{"formula": "WTiSi2 (100)", "sg": "Imm2", "case": "4.6 Å film", "xc": "DFT-PBEsol", "surface energy [J/m2]": 2.4}
{"formula": "Ruddlesden-Popper Sr2FeO4 (001)", "case": "18.7 Å film", "xc": "DFT-PBE", "surface energy [J/m2]": 0.5}
{"formula": "In2Ga", "sg": "Fmmm", "case": "(010) surface, 11.9 Å film", "xc": "DFT-PBEsol", "surface energy [J/m2]": 0.5}
{"formula": "B2 AlRu", "sg": "Pm-3m", "case": "(110) surface, 10.5 Å film", "xc": "DFT (LDA)", "surface energy [J/m2]": 2.6}